Simulation summary

clean (-111)-oriented monoclinic ZrO2 surface, surface Zr atom (bonded to 6 O, and to F of the adsorbate; 1.6 Å below the adsorbate-free surface's top heavy atom; one of 2 alike) beside reacted ClF3 (split into ClF (on O and Zr) and 2 × F (on Zr)), θ = 0.75 nm⁻² / PBEsol ΔSCF on r2SCAN+rVV10 geometries (remark: its lab check passed, but had no case like this; other products may be lower; less sure for a transition metal in a compound) / EB(Zr 3d5/2) − EB(substrate Zr 3d5/2) 0.05 eV